formula; space group; method; result
sodium aluminium diphosphate; P2₁/c; HSE06 hybrid DFT; calculated band gap 7.46 eV
CsKSnF6; P312; r2SCAN meta-GGA; "electron density of states mass 0.70 m_e; effective density of conduction states at 300 K 1.5e+19 per cm³; distance to the next conduction band 3.00 eV; hole mass 34 m_e; hole density of states mass 17 m_e; effective density of valence states at 300 K 1.7e+21 per cm³"
cesium tetrachlorochromate(II); Cmce; r2SCAN+U+rVV10; formation energy -1.95 eV per atom
Ba5 La3 Te8; R-3m; r2SCAN+rVV10; "states at the Fermi level per eV per atom of its element (Ba 5d) 0.50; states at the Fermi level per eV per atom of its element (La 5d) 1.07; states at the Fermi level per eV per atom of its element (La 4f) 0.17; states at the Fermi level per eV per atom of its element (Te 5s) 0.002; states at the Fermi level per eV per atom of its element (Te 5p) 0.051"